Computed values

According to r2SCAN + harmonic transition-state theory, an N DB with two Si back bonds near the Si<sub>3</sub>N<sub>4</sub>/Al<sub>0.25</sub>Ga<sub>0.75</sub>N interfaces on the polar faces (3.3 Å into the amorphous Si3N4 from interface 1, the metal face, (0001), of Al0.25Ga0.75N against Si3N4, total charge 0, reaction: N-H + H′2 → N-H′ + HH′) (remark: one path at one site in one model; only H's modes are counted; no tunnelling; not checked against measurements) has a factor by which the forward reaction is faster with hydrogen than with deuterium at 125 °C of 1.9, a factor by which the forward reaction is faster with hydrogen than with deuterium at 400 °C of 2.0, a H/D KIE for the reverse step at 125 °C of 1.9 and a H/D KIE for the reverse step at 400 °C of 2.0.